## lanthanum titanium trioxide(001) in C2/m, film thickness 11.7 Å
r²SCAN results
⟨dNN⟩: 1.978 angstrom
slab thickness d between the centres of the outermost atoms: 9.699 angstrom
closest atom–atom distance: 1.775 angstrom